First-principles data

An O atom (neighbours Ga at 1.93 Å (which has 3 O), Zn at 1.94 Å (4 O), Zn at 1.99 Å (4 O), Zn at 2.04 Å (3 O); 2.41 Å from the defect) at an O vacancy holding two H (charge 0; as two H on metals; the missing O was bonded to 1 Ga and 3 Zn; nearest metals Ga at 1.7 Å, Zn at 2.2 Å, Zn at 2.4 Å, Zn at 2.5 Å and Zn at 3.3 Å) in amorphous ternary oxide containing gallium and zinc in a mole ratio of 1 to 2 was studied in LAK on r2SCAN geometries (remark: such values missed their lab check; a learned potential made the glass; includes a lasting rearrangement of the glass), where its ¹⁷O QCC (C_Q) equals -2.32 MHz and its EFG asymmetry parameter η equals 0.34. Within HSE06, a magnesium–oxygen defect pair (Mg_Ga–O_P) in zinc-blende gallium(III) phosphide (charge -1, spin 1/2, about Cs symmetry, nucleus: O with 2 Ga at 1.94 Å and 1 Mg at 2.00 Å, part of the defect, 2.89 Å from the atom with the most spin) is found to have an atomic p spin population ρ_p (PAW sphere) of 0.040 electrons. initially bare NbN(100), after adsorbing 5.2 H per nm² (0.78 nm² cell) was studied in r2SCAN+rVV10 (remark: a rebuilt layer, which a real surface needn't reach; from a provisional projection), where its ⟨ICOHP⟩ of intact Nb–N back bonds, before modification, surface Nb sites taking up 1 added H equals -3.40 eV and its final-state average ICOHP of the unbroken back bonds to N of surface Nb atoms having 1 added H neighbors equals -3.46 eV. Ni(acac)2 adsorbed on Ni/Si-terminated NiSi(111) precovered with 3.9 I per nm² (1.54 nm² cell, acac: acetylacetonate) was studied in RPBE//rev-vdW-DF2 (remark: the same calculation in rev-vdW-DF2 missed its lab check on clean surfaces), where its E_ad (negative = bound) equals 1.66 eV. Within G0W0@ωB97X-D3(BJ)//ωB97X-D3(BJ), gaseous Mg(NH2)(OtBu) (name: amido(tert-butoxo)magnesium) (remark: not checked against measurements) is found to have an IE of occupied level 2, numbered from the top with degenerate levels merged of 9.5 eV, an IE of occupied level 3, numbered from the top with degenerate levels merged of 12.1 eV, an IE of occupied level 4, numbered from the top with degenerate levels merged of 12.4 eV, an IE of occupied level 5, numbered from the top with degenerate levels merged of 12.9 eV, an IE of occupied level 6, numbered from the top with degenerate levels merged of 13.1 eV and an IE of occupied level 7, numbered from the top with degenerate levels merged of 13.7 eV. An O atom (neighbours Ga at 1.86 Å (which has 5 O), Zn at 1.87 Å (4 O), Zn at 1.91 Å (4 O); 2.98 Å from the defect) at an O vacancy (charge +2; the missing O was bonded to 1 Ga and 3 Zn; nearest metals Zn at 1.7 Å, Ga at 2.3 Å, Ga at 2.6 Å, Zn at 2.8 Å and Zn at 2.8 Å) in amorphous In-Ga-Zn oxide (In:Ga:Zn = 1:3:6) (1 eV broadening, energy scale calibrated to ZnO's measured peak) was studied in LAK with a full core hole on r2SCAN geometries (remark: not checked against measurements; a learned potential made the glass; includes a lasting rearrangement of the glass), where its σ_peak (O K-edge absorption, 1st of 2 peaks) equals 0.96 Mb and its cross section at the 2nd of 2 maxima in the O K-edge NEXAFS equals 0.64 Mb. A substitutional rhenium impurity at the yttrium site in YAG (yttrium aluminum garnet) (No. 230) was studied in DD-RSH-CAM (remark: the carriers may be the host's own; a charge may not be stable), where its maximum stable charge state, q_max equals 4 e. Within HSE06 ΔSCF on r2SCAN+rVV10 geometries, a surface Hf atom (bonded to 4 O, and to O of the adsorbate; 0.9 Å below the adsorbate-free surface's top heavy atom) beside reacted HCOOH (split into CHO2 (on Hf) and H (on O)) on bare m-HfO2(001) surface (0.95 nm⁻² coverage) (remark: its lab check passed, but had no case like this; the surface is metastable, as it has a lower form; its calibration, in a metal, may not carry over; other products may be lower; less sure for a transition metal in a compound) is found to have a BE(Hf 4f7/2) relative to E_vac of the surface prior to adsorption (single-line experimental calibration) of 22.25 eV. A substitutional palladium impurity at the titanium site in antiferrodistortive STO (charge -2, spin 1, about Ci symmetry, nucleus: Pd with 6 O at 2.12 Å, part of the defect and with the most spin) was studied in HSE06 (remark: transition-metal guests' couplings missed their lab check; some of the distortion may be the host's own; the orbital term is left out, and may be large), where its anisotropic hyperfine parameter b for ¹⁰⁵Pd (A∥ = a + 2b) equals -0.82 MHz. The band of the Mo-N stretch of N bonded to Mo and Si (mixed with the twist of NH2 bonded to two Si; Si-N stretch of N bonded to Mo and Si; one mode per cell) at the reacting site after the step N-MoF5* + N2H4 → N-MoF4(NHNH2)* + HF (earlier: MoF6 binds at N-H and loses F as HF; one surface proton had also moved) on (0001) face of beta-Si3N4 carrying 6.0 NH2 sites and 6.0 NH sites per nm² (lateral cell size 1.5 nm²) was studied in r2SCAN+rVV10 (remark: such values missed their lab check in r2SCAN+rVV10; the product may have lower forms), where its harmonic frequency equals 1094 1/cm. Within r2SCAN+rVV10, a TiC(001)/P4mm-PbZr0.5Ti0.5O3(001)/TiC(001) capacitor under short-circuit boundary conditions (17 cation planes thick, ending in (Zr,Ti)O2, ordered alloy, rock-salt TiC strained to fit the film, abrupt single-domain model, planes counted from the interface that the polarization points away from) (remark: not checked against measurements; the electrode is strained by up to 7.7%) is found to have an average cation Bader charge in cation layer 7 of 2.46 e, an average cation Bader charge in cation layer 8 of 1.40 e, an average cation Bader charge in cation layer 9 of 2.46 e, an average cation Bader charge in cation layer 10 of 1.40 e, an average cation Bader charge in cation layer 11 of 2.46 e and an average cation Bader charge in cation layer 12 of 1.40 e. pyridine adsorbed on fluorinated bixbyite In2O3(111), with 10.1 F per nm² (molecular adsorbate, areal density 0.56 nm⁻²) was studied in r2SCAN+rVV10 (remark: one of several forms of this termination), where its energy cost of deforming the surface to its adsorbed geometry equals 0.40 eV, its adsorbate preparation energy equals 0.03 eV, its E_int between the deformed adsorbate and surface equals -2.15 eV and its non-local dispersion part of the adsorption energy equals -0.34 eV. A hafnium–yttrium defect pair (Hf_La–Y_La) in hexagonal lanthana (No. 164) (charge 0, spin 1/2, about C1 symmetry, nucleus: La with 7 O at 2.34 to 2.75 Å, 3.85 Å from the atom with the most spin) was studied in HSE06, where its site spin magnetisation (Voronoi-cell integration) equals 0.005 electrons, its integrated d spin density inside the atomic PAW sphere equals 0.003 electrons and its f-electron spin density integrated over the atomic PAW sphere equals 0.001 electrons. Within r2SCAN+rVV10, zinc blende AlN with P on 8.33% of the anion sites (Al48P4N44 supercell, zero stress) is found to have an average AIM (Bader) charge of Al of 2.48 e, an average AIM (Bader) charge of N of -2.49 e and an average AIM (Bader) charge of P of -2.33 e. gaseous SeMeCl (name: chloro(methyl)selenium) was studied in binary-encounter-Bethe (BEB) theory on G0W0 levels//ωB97X-D3(BJ) (remark: not checked against measurements), where its electron-impact total ionization cross section (TICS) at 10 eV equals 0.254 Å², its electron-impact total ionization cross section (TICS) at 12 eV equals 0.796 Å², its electron-impact total ionization cross section (TICS) at 15 eV equals 2.23 Å², its electron-impact total ionization cross section (TICS) at 20 eV equals 4.90 Å², its electron-impact total ionization cross section (TICS) at 30 eV equals 8.40 Å² and its electron-impact total ionization cross section (TICS) at 50 eV equals 10.9 Å². The reaction SiH2Cl* + H* → SiH2* + HCl(g) (elimination from an adsorbed fragment; the group's Cl leaves with the other site's H, and its Si atom bonds to that site) at an atom of a step's edge and a top atom bonded to it (C-SiH2Cl and Si-H) on stepped (0001) surface of 4H-SiC (bilayer step height), all other surface sites capped by H (2.62 nm² slab cell) was studied in transition-state theory on HSE06-D3(BJ)//r2SCAN+rVV10 (remark: not checked against measurements; the reference surface relaxed to a lower form), where its log10 of the rate constant in s⁻¹ at 1100 °C equals 3.9, its log10 of the rate constant in s⁻¹ at 1350 °C equals 5.5 and its log10 of the rate constant in s⁻¹ at 1600 °C equals 6.7. Si-Si bond oxidation by H2O2 in water (silicon cluster model Si(OH)3-SiH2F) (1 M etchant, +3 explicit H2O, multi-step oxidation) was studied in ωB97M-V/SMD//B3LYP-D4 (remark: this method missed its lab check), where its ΔG‡ component at 25 °C from the electronic energy in vacuum equals 0.4 kJ/mol, its implicit solvation contribution to the free energy barrier at 25 °C equals 13.8 kJ/mol, its zero-point energy contribution to the Gibbs free energy of activation at 25 °C equals -0.1 kJ/mol, its ΔH_therm contribution to ΔG‡(25 °C) equals -0.1 kJ/mol and its entropic component of the activation free energy (−TΔS, 25 °C) equals 51.7 kJ/mol. the SiCl4* → SiCl3* + Cl* step on Si-terminated NiSi2(111) at a CH2CHCH2 precoverage of 5.2 nm⁻² (simulation cell of 1.15 nm² in the surface plane) was studied in harmonic transition-state theory on rev-vdW-DF2 (remark: this method missed its lab check on clean surfaces' barriers; the layer has a lower arrangement that the search missed; the surface itself rearranges; the search may have missed a lower arrangement of the layer; the barrier may be too low, as DFT didn't follow the whole path; may be too fast, as any rise to the separated fragments isn't counted), where its log10 of the reactive uptake coefficient at 300 °C, excluding site blocking by the layer equals -18.1. Within RPBE//rev-vdW-DF2, the elementary step SiH3CH3* + * → CH3* + SiH3* on Pt(111) (remark: it probably has a faster way to split; only an estimate, as no saddle converged; a reactant or product has no intact minimum) is found to have an apparent activation barrier, referenced to the gas-phase reactant of 0.20 eV. Within r2SCAN, an H atom (neighbours Ga at 1.69 Å (which has 4 O), In at 2.12 Å (4 O), In at 2.34 Å (4 O); nearest O at 2.50 and 2.52 Å) at an O vacancy holding one H (charge +1; as H on metal; the missing O was bonded to 2 In and 1 Ga; nearest metals Ga at 1.7 Å, In at 2.2 Å, In at 2.3 Å, Ga at 3.0 Å and Zn at 3.1 Å) in amorphous InGaZnO4 of low density (4.75 g/cm³) (remark: such values missed their lab check, which had only other elements; a learned potential made the glass) is found to have a quadrupolar coupling C_Q(²H) of 0.055 MHz and an EFG asymmetry parameter η of 0.45. An O atom (bonded to 1 Ga and 3 Zn at 1.91 to 2.29 Å) in amorphous ternary oxide containing gallium and zinc in a mole ratio of 1 to 1 (melt-quench model no. 3, without defects) was studied in LAK on r2SCAN geometries (remark: such values missed their lab check; a learned potential made the glass), where its ¹⁷O QCC (C_Q) equals 3.69 MHz. Within optB86b-vdW, an AbbA-BccB-CaaC-AbbA-BccB-stacked 5-layer GaS (stacking sequence read from the bottom up, capital letters denote anions) (remark: not checked against measurements; this method probably binds layers somewhat too strongly) is found to have a binding energy per interface between layers of 19.28 meV/Å². An O atom (bonded to 2 In and 1 Ga; 3.13 Å from the defect) at an O vacancy (charge 0; the missing O was bonded to 2 In and 2 Ga; nearest metals Ga at 1.7 Å, Ga at 1.8 Å, In at 2.0 Å, In at 2.4 Å and In at 3.5 Å) in amorphous In-Ga-Zn oxide (In:Ga:Zn = 3:2:1) was studied in r2SCAN (remark: not checked against measurements; a learned potential made the glass; includes a lasting rearrangement of the glass; with the core hole its sign may differ), where its O 1s BE shift (initial state only) vs. mean O BE of the defect-free film equals -0.10 eV and its O 1s binding energy shift without final-state effects, relative to the same atom in the absence of the defect equals -0.14 eV. Within HISS, a tin–hydrogen defect pair (Sn_Zn–H_i) in zincite (zinc(II) oxide) (total magnetic moment 1 μB for q = +2 and 0 μB for q = +1) (remark: one charge is never the lowest (negative U); the pair isn't bound at some charges) is found to have a mass-weighted lattice relaxation ΔQ between the +2 and +1 charge states of 2.74 amu^½ Å and a largest shift in atomic position between the relaxed +2 and +1 charge states of 0.32 Å. Within r2SCAN+rVV10, Hf0.5Zr0.5O2:(La,P) in the polar Pca2₁ phase, on 3.12% and 3.12% of cation sites respectively (no applied stress, one SQS realization with cell contents Hf15Zr15LaPO64) is found to have a direction-averaged clamped-strain static permittivity of 23.9, a low-frequency dielectric constant along [100], the long axis, at constant strain of 20.5, a κ along b (static, fixed strain) of 25.6 and a static dielectric tensor component ε_33 at fixed strain, with 3 along the polar axis c of 25.7. Within r2SCAN on HSE06 geometries, an indium-vacancy complex (In_Ge–V_Ge) in diamond-cubic germanium (at the measured lattice, charge -2, spin 1/2, about C2h symmetry, nucleus: Ge with 4 Ge at 2.45 to 2.49 Å, 4.61 Å from the atom with the most spin, mean of 2 alike) (remark: probably depends on the cell's size; sensitive to the k-mesh) is found to have a site spin magnetisation (Voronoi-cell integration) of -0.001 electrons. a wurtzite Zn0.67Mg0.33O(0001) capacitor with Ti-terminated TiB2(0001) electrodes under short-circuit boundary conditions (8 cation planes thick, ordered alloy with zigzag chains of the rarer cation, AlB2-type TiB2 strained to fit the film, single domain) was studied in LDA on r2SCAN+rVV10 geometries (remark: the same calculation in r2SCAN+rVV10 missed its lab check; the electrode is strained by up to 7.3%; an interface reacted; carriers spilled into the film in r2SCAN+rVV10, so barriers and fields reflect a pinned band edge, not the interface; includes any change in the interface's bonding), where its ΔΦ_B for electrons (P away from electrode − P toward electrode) equals -1.34 eV. Within r2SCAN, P21/c ZrO2 with 9.38% of the cations replaced by Ga and 9.38% by V (no applied stress, one SQS realization with cell contents Zr26Ga3V3O64) (remark: not checked against measurements; the polar phase is strongly distorted) is found to have an E − E_Pca2_1 of -41.0 meV per formula unit. Within rev-vdW-DF2//r2SCAN+rVV10, the reaction Ga(CH3)3(g) → Ga(CH3)2* + CH3* (dissociative adsorption; Ga(CH3)2 goes to the N atom and CH3 to the In atom) at two bonded surface atoms (bare In and bare N) on bare GaN(10-10) (1.32 nm² slab cell) (remark: not checked against measurements) is found to have an adsorption energy prior to reaction, negative for binding of -1.56 eV and a reaction energy from separated reactants to product of -2.53 eV. Cadmium diffusion by exchange with a vacancy in RuTi (No. 221) (substitutional on the Ru site, paired with V_Ru) was studied in RPBE on r2SCAN geometries (remark: not checked against measurements; an upper bound; activation energies built on it missed their lab check), where its E_m (3D) equals 3.76 eV and its highest saddle-point energy for solute jumps, relative to the most stable solute–vacancy pair equals 1.48 eV. A C atom (in a molecule with no bond to the surface; bonded to H, 2 C and Ru; one of 5 alike) of intact adsorbed (2,4-dimethylpentadienyl)(ethylcyclopentadienyl)ruthenium on hydroxylated α-Al2O3(0001) slab carrying 15.3 bridging OH groups per square nanometer of surface (0.73 nm⁻² coverage) was studied in r2SCAN ΔSCF on r2SCAN+rVV10 geometries (remark: its lab check passed, but had no case like this), where its BE(C 1s) relative to E_vac of the surface prior to adsorption (single-line experimental calibration) equals 289.01 eV. Pd migration by the vacancy mechanism in TaN (P-6m2) (on N's site, paired with a vacancy of N) was studied in RPBE on r2SCAN geometries (remark: not checked against measurements; the host rearranges differently round the pair and the lone vacancy), where its solute–vacancy binding energy (positive = attractive) equals 0.92 eV.